First-principles data

Compound & Case & Method & Remark & Coverage-induced change in adsorption energy from the clean surface (positive if weaker) [eV] \\
\hline
Co(acac)3 adsorbed on Si-terminated CoSi2(111) precovered with 2.0 acac per nm² & 1.49 nm² cell, acac: acetylacetonate & rev-vdW-DF2 & this method missed its lab check on clean surfaces; it binds differently on the clean surface & 0.01 \\